r2SCAN with HSE06 band edges predicts that an aluminum-on-lithium antisite defect (AlLi) in alpha-AlLi5O4 (Wyckoff site 8c, atomic coordinates 0.1, 0.14, 0.13) (remark: further charges may be stable) has an unpaired electron count at charge +2 of 0.00, an unpaired electron count at charge +1 of 1 and an unpaired electron count at charge 0 of 0.00.

DFT-HSE06 predicts that the (11-1) surface of C6H12CaMnO12 (C2/c) (ending in H (out of CaCH2O) over O, HO (out of H2O), H (out of H2O), CaCHO (out of CaCH2O) and HO, from the bulk band edges) has a valence band maximum below the vacuum level of 6.6 eV.

r2SCAN with HSE06 band edges gives Zn vacancy in Zn2TaN3 (Cmc21) an unpaired electron count at charge +1 of 1, an unpaired electron count at charge 0 of 0.00, an unpaired electron count at charge -1 of 1 and an unpaired electron count at charge -2 of 0.00.

r2SCAN+rVV10 gives rhombohedral PaHSe2 (#160) a NN Pa–H separation of 2.24 Å and a NN Pa–Se separation of 2.85 Å.

DFT-r2SCAN predicts that a (100)-oriented surface of CuAu-type In0.5Ga0.5P (terminated by GaP over InP, from the bulk band edges) has a valence band maximum below the vacuum level of 5.5 eV.

r2SCAN with HSE06 band edges predicts that interstitial oxygen (O_i) in alpha-W2HfO8 (under the most favorable growth conditions for the defect) has a formation energy (charge +2, Fermi level at VBM) of -1.46 eV, a formation energy (charge +1, Fermi level at VBM) of 0.21 eV, a formation energy (charge 0, Fermi level at VBM) of 2.22 eV, a formation energy (charge -1, Fermi level at VBM) of 5.32 eV and a formation energy (charge -2, Fermi level at VBM) of 7.75 eV.

DFT-r2SCAN predicts that a (110)-oriented surface of monoclinic NbCuO3 (#12) (terminated by O over O and NbO) has a surface energy per unit area of 0.6 J/m2.

DFT-HSE06 predicts that migration of the N_O–V_O pair in α-quartz SiO2 (singly negative) (remark: At the highest saddle the closed shell isn't the lowest electronic state) has a [0 0 1] migration barrier of 5.11 eV and an energy of the highest-lying transition state in which the impurity atom moves of 4.64 eV.

r2SCAN+rVV10 with HSE06 band edges gives a tellurium-on-mercury antisite defect (TeHg) in orthorhombic ordered Hg0.25Zn0.75Te (#31) (remark: further charges may be stable) a ZPL position for hole capture by a center of charge -2 of 1.11 eV, a structural relaxation energy after a defect of charge -2 captures a hole of 0.45 eV, a free-to-bound emission peak (radiative hole capture, initial q = -2) of 0.65 eV and an emission FWHM at 300 K for hole capture in charge state -2 of 0.36 eV.

DFT-HSE06 predicts that a barium–fluorine defect pair (Ba_Hf–F_i) in baddeleyite-type HfO2 (remark: Ba_Hf–F_i can rearrange into a lower defect; the host may rearrange around Ba_Hf(+1); a lower state of Ba_Hf(+1) may be missing; F_i(+1) can rearrange into a lower defect; F_i can rearrange into a lower defect) has a pair binding energy (Fermi level at the host's own trapped hole's level, energy cost of separating the pair) of 0.46 eV.

r2SCAN+rVV10 gives ramanite-(Rb) (RbB5O6(OH)4·2H2O) a computed smallest valence-to-conduction band separation at the same k-point of 6.19 eV.

r2SCAN+rVV10 with HSE06 band edges gives a substitutional lanthanum impurity at the strontium site (LaSr) in monoclinic BiSr4I5 (#12) (4i site at (0.5, 0, 0.76), under the growth conditions most favorable for the defect) (remark: further charges may be stable) a formation energy (charge +1, Fermi level at VBM) of -0.66 eV, a formation energy (charge -1, Fermi level at VBM) of 2.82 eV and a formation energy (charge -2, Fermi level at VBM) of 5.25 eV.

DFT-r2SCAN predicts that a (110)-oriented surface of orthorhombic AlCuTeS (#24) (terminated by CuAlTe2 over CuAlS2, from the bulk band edges) has an electron affinity (EA) of 4.1 eV.

DFT-r2SCAN gives a neutral oxygen monovacancy (VO) in cubic Sc2O3 (#206) (in the oxygen-rich limit) a formation enthalpy of 7.0 eV.

DFT-r2SCAN predicts that a (010)-oriented surface of orthorhombic Al2Mn3B2 (#65) (terminated by Al over Mn) has a work function of 3.9 eV.

DFT-HSE06 predicts that the (110) surface of BaMgF4 (Cmc21) (ending in F over Ba, from the bulk band edges) has a valence band maximum below the vacuum level of 8.5 eV.

r2SCAN with HSE06 band edges gives Al on Ge's site in AgGeSiP3 (Cm) (in the growth that favours it most) (remark: Its formation energy is below zero at every Fermi level, so either the crystal takes up this defect in bulk, or a competing phase that would limit it isn't listed) a formation energy for E_F in the middle of the band gap of -0.27 eV.

r2SCAN+rVV10 predicts that a (001)-oriented surface of orthorhombic Cs2P3 (#69) (terminated by half a layer of Cs over P) (remark: The ionisation energy lies outside the usual range, so it may be wrong) has a surface energy per unit area of 0.3 J/m2.

DFT-r2SCAN predicts that a (101)-oriented surface of tetragonal ZnMg6CuO8 (#123) (terminated by Mg2O2 over CuMgO2) has a work function of 3.6 eV.

r2SCAN with HSE06 band edges gives an indium substitutional (InGe) in hexagonal-diamond Ge (#194) (under the most favorable growth conditions for the defect) a formation energy (charge 0, Fermi level at VBM) of 0.58 eV and a formation energy (charge -1, Fermi level at VBM) of 0.59 eV.

r2SCAN with HSE06 band edges gives a substitutional lanthanum impurity at the strontium site (LaSr) in trigonal Cu2SrGeS4 (#154) (under the most favorable growth conditions for the defect) a formation energy (charge +1, Fermi level at VBM) of -0.39 eV.

DFT-HSE06 gives a (11-20)-oriented surface of rhombohedral Y6TeO12 (#148) (terminated by Y over O, from the bulk band edges) a valence band maximum below the vacuum level of 5.3 eV.

DFT-r2SCAN gives the (100) surface of Cu2TiS3 (C2/m) (ending in Cu over S) a surface energy per unit area of 0.4 J/m2.

DD-RSH-CAM gives Sn on In's site in ZnInGaO4 (Cmcm) an E(0/+) - E_VBM of 4.06 eV and an E_CBM - E(0/+) of 0.02 eV.

DFT-r2SCAN predicts that a (110)-oriented surface of orthorhombic CuBaO2 (#63) (terminated by Ba over O) has a surface energy per unit area of 0.7 J/m2.

DFT-r2SCAN predicts that the (001) surface of GdTaO4 (P2/c) (ending in O over O and GdTa) has a surface energy per unit area of 1.2 J/m2.

DFT-HSE06 gives a (010)-oriented surface of monoclinic C16H10AgClN2O4 (#7) (terminated by O over 2 H (out of C2H2N2), 2 C (out of C2H), ClO (out of C2H2ClO), C2H2O2, C2H2 (out of C2H2ClO), H (out of C2H), H, AgC2, 2 C, C2N2 (out of C2H2N2) and CH2, from the bulk band edges) an electron affinity (EA) of 4.8 eV.

DFT-HSE06 gives a (110)-oriented surface of monoclinic CdAg2GeTeSe3 (#8) (terminated by half a layer of Se over Cd, from the bulk band edges) an electron affinity (EA) of 5.0 eV.

DFT-HSE06 gives a (0001)-oriented surface of CdI2-type SiS2 (terminated by S over Si, from the bulk band edges) an electron affinity (EA) of 4.8 eV.

DFT-r2SCAN predicts that a (001)-oriented surface of orthorhombic InCa2LiGe2 (#62) (terminated by LiCaGe over In) has a surface relaxation Δz of the outer Li atoms (relative to the slab center, outward positive) of 0.05 Å, a surface relaxation Δz of the outer Ge atoms (relative to the slab center, outward positive) of 0.01 Å and a surface relaxation Δz of the outer Ca atoms (relative to the slab center, outward positive) of -0.12 Å.

DFT-r2SCAN gives a neutral N vacancy in Ca7Ge2NbN9 (P21/m) (site 2e at 0.23 0.25 0.74, N-rich) an unrelaxed defect formation energy of 3.04 eV and a change in net magnetisation of 1 μB.

DFT-r2SCAN predicts that a (100)-oriented surface of A15 AlMo3 (#223) (terminated by Mo2Al over Mo) has a work function of 4.7 eV.